First-principles data

[transition-state theory on ωB97M-V//r²SCAN+rVV10] methylated amorphous SiO2 with 2.8 Si-CH3/nm² and 1.4 OH/nm² (model of SiOCH), reaction O-H* + AlMe2(OiPr) → O-AlMe2* + iPrOH (AlMe2(OiPr) = isopropoxodimethylaluminium), 1.45 nm² cell, gas at 10 Pa (remark: r2SCAN+rVV10 missed its lab check on sticking probabilities; an upper limit; no saddle was found; one patch of a glass that a learned potential made; the slab may have a lower form): common logarithm of the net per-site reaction rate in s⁻¹ at 150 °C, competition from other reactions ignored = 4.4, common logarithm of the net per-site reaction rate in s⁻¹ at 250 °C, competition from other reactions ignored = 4.3, common logarithm of the net per-site reaction rate in s⁻¹ at 350 °C, competition from other reactions ignored = 4.3, common logarithm of the net per-site reaction rate in s⁻¹ at 450 °C, competition from other reactions ignored = 4.3